Simulation summary

| Crystal | Symmetry | Theory | Softest optical mode frequency at q = 0 (negative if unstable) [cm⁻¹] |
|---|---|---|---|
| Br2HLu | P6_3/mmc, #194 | PET-OMAD-S+D3(BJ) (machine-learned potential) | 17.14 |
| AgAl3Ti | P3m1, #156 | PET-MAD-S 1.6 (machine-learned potential) | 136.6 |
| Sr2Ir3Ag | R-3m | GGA-PBEsol | 63.81 |
| BaSn2SrTe4 | P2/m, #10 | GGA-PBEsol | 37.60 |